Calculated properties

We ran r2SCAN on CaPt (P63/mmc) and found that its calculated band-gap energy is 0.00 eV.
We ran HSE06 on CdF6Rh (R-3) and found that its calculated minimum direct band gap is 2.23 eV.
When Na3Y3US8 (R-3m) is calculated with HSE06, the calculated minimum direct band gap is 2.72 eV.
We ran r2SCAN on At2O6Zn (P21) and found that its energy above the convex hull is 0.0 meV atom⁻¹, its crystal density is 7.58 g/cm³ and its heat of formation with spin-orbit effects included is -0.531 eV per atom.
We ran r2SCAN on Ta2NbRh3 (P4/mmm) and found that its rigidity modulus is 85.7 GPa, its Young modulus is 231 GPa, its transverse contraction ratio is 0.35, its crystal density is 13.5 g/cm³, its bulk modulus (K) is 248 GPa and its elastic anisotropy (universal index) is 1.5.
We ran r2SCAN on Ta4Rh5 (I4/mmm) and found that its L* is 80, its CIELAB a* (+ red, − green) is 0.00, its CIE b* is 0.00 and its CIELAB chroma C* is 1.
When CoCuNi2Sc4 (R-3m) is calculated with r2SCAN, the largest spin magnetic moment in an atom-centered sphere is 1.31 μ_B.
We ran r2SCAN+rVV10 on Sr2PtBi2 (C2/m) and found that its average net Bader charge per Sr atom is 1.36 e, its average net Bader charge per Pt atom is -1.30 e and its average net Bader charge per Bi atom is -0.71 e.
When B2BaH6 (R3m) is calculated with r2SCAN+rVV10, the energy above the convex hull is 40 meV atom⁻¹, the atomization energy per atom is 3.66 eV per atom and the crystal density is 2.75 g/cm³.
When ordered SiTe0.5Se1.5 (Cm) is calculated with r2SCAN+rVV10, the average net Bader charge per Si atom is 1.90 e, the average net Bader charge per Te atom is -0.45 e and the average net Bader charge per Se atom is -1.12 e.
When Cl10K3NRe2 (I4/mmm) is calculated with r2SCAN+rVV10, the average Bader volume of K is 21.2 Å^3, the average Bader volume of Re is 12.4 Å^3, the average Bader volume of N is 13.9 Å^3 and the average Bader volume of Cl is 29.9 Å^3.
We ran r2SCAN+rVV10 on Sr6Bi2SbN (P21/c) and found that its ΔEf is -1.03 eV per atom.
We ran r2SCAN + spin-orbit coupling on O3Sb2 (Fd-3m) and found that its r2SCAN band gap with spin-orbit coupling is 3.39 eV. In experiments on O3Sb2 (Fd-3m), the band gap is 4.2 eV (senarmontite).
When C17H16N2O4 (P-1) is calculated with r2SCAN+rVV10 shifted to the HSE06 gap, the threshold energy for direct absorption of 1 per micrometer is 4.25 eV, the calculated excess of the optical onset over the energy gap is 0.09 eV, the threshold energy for direct absorption of 10 per micrometer is 4.29 eV, the direct optical absorption coefficient α at λ = 589 nm is 0.00 per μm and the ideal solar cell efficiency for a 0.5 μm thick absorber with direct absorption only is 0.0 %.
We ran r2SCAN on C2Cr3Ga2Nb (P3m1) and found that its average Bader volume of Nb is 13.6 Å^3, its average Bader volume of Cr is 9.9 Å^3, its average Bader volume of Ga is 18.4 Å^3 and its average Bader volume of C is 10.4 Å^3.
We ran r2SCAN on Sn5Sr3 (Cmcm) and found that its plasma energy is 2.73 eV, its square root of the mean-square Fermi velocity is 4.69 ×10⁵ m/s, its ρ0 × λ is 32.9 ×10⁻¹⁶ Ω m², its minimum plasma frequency is 2.29 eV, its maximum plasma frequency is 2.97 eV and its electrical resistivity times electron mean free path (ρ·λ) for transport along the best axis is 28.5 ×10⁻¹⁶ Ω m².
When AgNaSe (Pnma) is calculated with r2SCAN, the number of electrons in occupied 4d states per Ag atom is 9.9, the occupied Ag 4d band centre relative to the VBM is -3.83 eV, the number of electrons in occupied 4p states per Se atom is 5.1 and the occupied Se 4p band centre relative to the VBM is -2.46 eV.
We ran r2SCAN+rVV10 on Ba2Ga2InSb4 (C2/m) and found that its elastic constant C11 is 55.4 GPa, its elastic constant C12 is 28.3 GPa, its elastic constant C13 is 18.6 GPa, its elastic constant C22 is 69.0 GPa, its elastic constant C23 is 36.7 GPa and its elastic constant C33 is 58.5 GPa.
When O2V (P1) is calculated with r2SCAN+U, the TC is 167 K, the magnetic ordering temperature in the mean-field approximation is 268 K, the ΘCW is 240 K, the energy span of the magnon dispersion is 269 meV, the spin-wave stiffness is 189 meV Å² and the exchange stiffness parameter is 2.5 pJ/m. Measurements on O2V (rutile, P42/mnm) find a Curie-Weiss temperature of -720 K (magnetic susceptibility).
When I8Li5Mn (Cmmm) is calculated with r2SCAN+U+rVV10, the DOS at the Fermi level (SOC included) is 0.38 per eV per atom.
When C10H18N4O3 (Cmcm) is calculated with r2SCAN+rVV10, the ΔEf is -0.27 eV per atom.
We ran r2SCAN on CeS8Th3 (I4/mmm) and found that its average net Bader charge per Ce atom is 2.01 e, its average net Bader charge per Th atom is 2.41 e and its average net Bader charge per S atom is -1.16 e.
When AsPdSc (P-62m) is calculated with r2SCAN, the V/N is 17.1 Å^3/atom.
When MgZr2 (Cmcm) is calculated with r2SCAN, the ΔEf is 0.03 eV per atom.
We ran r2SCAN+U on Mg3VO4 (Pm-3m) and found that its V/N is 9.6 Å^3/atom.
When AlHfRh2 (Fm-3m) is calculated with r2SCAN, the V/N is 15.3 Å^3/atom.
We ran r2SCAN shifted to the HSE06 gap on O9RuSe3 (Cc) and found that its calculated excess of the optical onset over the energy gap is 0.15 eV, its threshold energy for direct absorption of 10 per micrometer is 3.10 eV, its direct optical absorption coefficient α at λ = 589 nm is 0.00 per μm and its ideal solar cell efficiency for a 0.5 μm thick absorber with direct absorption only is 10.8 %.
When BaPr2Ti3O10 (Cmcm) is calculated with r2SCAN, the density-of-states mass of conduction electrons is 1.2 m_0, the conduction band effective density of states Nc at room temperature is 3.5e+19 cm⁻³, the energy offset of the second conduction band from the first is 0.38 eV, the hole eff. mass is 1.9 m_0, the mdh* is 3.3 m_0 and the effective density of states in the valence band at room temperature is 1.5e+20 cm⁻³.
When C6H13Cl2NO2PtS (P-1) is calculated with r2SCAN+rVV10, the average net Bader charge per N atom is -0.56 e, the average net Bader charge per H atom is 0.12 e, the average net Bader charge per Pt atom is 0.56 e, the average net Bader charge per C atom is 0.03 e, the average net Bader charge per O atom is -1.03 e and the average net Bader charge per S atom is 1.38 e.
We ran r2SCAN+rVV10 on K3P (P63/mmc) and found that its density-of-states mass of conduction electrons is 0.19 m_0, its conduction band effective density of states Nc at room temperature is 2.1e+18 cm⁻³, its energy offset of the second conduction band from the first is 2.29 eV, its hole eff. mass is 3.9 m_0, its mdh* is 11 m_0 and its effective density of states in the valence band at room temperature is 9.2e+20 cm⁻³.
We ran r2SCAN shifted to the HSE06 gap on ordered Rb0.5K1.5ZnH4 (P-3m1) and found that its threshold energy for direct absorption of 1 per micrometer is 4.27 eV, its calculated excess of the optical onset over the energy gap is 0.01 eV, its threshold energy for direct absorption of 10 per micrometer is 5.14 eV, its direct optical absorption coefficient α at λ = 589 nm is 0.00 per μm and its ideal solar cell efficiency for a 0.5 μm thick absorber with direct absorption only is 0.0 %.
We ran r2SCAN on Cu4Ge4Hf2Sc (Immm) and found that its number of electrons in occupied 4s states per Ge atom is 1.4, its occupied Ge 4s band center relative to the Fermi level is -9.89 eV, its number of electrons in occupied 4p states per Ge atom is 3.3 and its occupied Ge 4p band center relative to the Fermi level is -4.03 eV.